compound, system, functional, remark, length of the shortest aluminum–nitrogen bond [Å], longest Al–N bond length [Å], internuclear distance of the aluminum-fluorine bond [Å]
"AlN(0001), with three F for every four top Al atoms", "surface Al atom (bonded to 3 N and F; 1.8 Å below the adsorbate-free surface's top heavy atom) beside intact adsorbed HfCl4, coverage 1.00 per nm²", r²SCAN+rVV10, the slab has an unscreened polarization field; a bond of the surface opens, 1.86, 1.91, 1.92